First-principles data

At the r2SCAN meta-GGA level, fcc Al(111) with an ordered (1×1) H monolayer (primitive surface mesh) (remark: not checked against measurements; the layer's order was imposed; the layer has no moiré or disorder to scatter from) shows a probability of electron reflection into another band of 0.11.

According to r2SCAN meta-GGA, Al-terminated L12 Al3Sc(210) with a flat, clean surface (primitive surface mesh) (remark: not checked against measurements) has a probability of electron reflection into another band of 0.25.